DFT results

compound	space group	system	method	remark	conduction-band effective mass [mₑ]
InGaAlN3	Cm	+3% uniaxial strain along [100]	DFT-PBE	-	0.14
Al2InN4Sc	P2/m	+2.4% uniaxial deformation along [001], cell otherwise fixed	SCAN	doubtful	0.41
cubic lithium bismuthide	-	-0.75% [111] uniaxial strain	PBE+D3(BJ)	-	0.34
BiSbO4 (bismuth antimonate)	Cmmm	-	DFT-PBE	-	0.37
GeSe (germanium monoselenide)	-	nanosheet	PW91	doubtful	0.20
GeInO7ScSi	P1	+2.4% (001) biaxial strain	revPBE	-	0.44
AlCuGeSe4	I-4	-2% (100) biaxial strain	DFT-PBEsol	-	0.49
GeN4Si2	Pm	-3% [001] uniaxial strain	GFN1-xTB (tight binding)	-	0.79
RbCuMnS2	I-4m2	-	DFT-PBE	-	1.61
In2Ge2O7 (indium germanate)	Fd-3m	+3.6% (001) biaxial strain	GLLB-SC	-	0.22
tetragonal ZrOS	P4/nmm	-1.5% biaxial strain in the (001) plane	DFT (LDA)	-	0.38
Ba2HfO6Zr	P4/mmm	-	DFT-PBEsol	-	0.48
Ba3O9Sn2Ti	P4/mmm	-0.8% (100) biaxial strain	DFT-r2SCAN	-	0.74
CdSSeZn	Pmm2	at 1.5 gigapascals	GLLB-SC	-	0.15
YNbO4 (yttrium niobate)	P-4m2	-	DFT-PBEsol	doubtful	0.60
CsCl-type sodium fluoride	-	-	DFT-PBE	-	0.53
w-boron nitride	P63mc	-	PBEsol+D3(BJ)	-	0.41
NaMg4LaSb4	P2/m	on the lattice of NaMg4LaBi4	DFT-PBEsol	-	0.32
Mg2N4SiSn	I-4	-1% (001) biaxial strain	DFT-PBEsol	-	0.26
GeO12SnTi4	C2	-	LAK	-	1.39
AgHf2IrSn2	R3m	-	DFT-PBE	-	0.43
CsCdP3O6	R3	-	DFT-PBEsol	-	0.89
AlGa3N4	P3m1	-2.25% uniaxial deformation along [11-20], cell otherwise fixed	AM05	-	0.21
Al4As3P	Pc	-	DFT-PBE	doubtful	0.32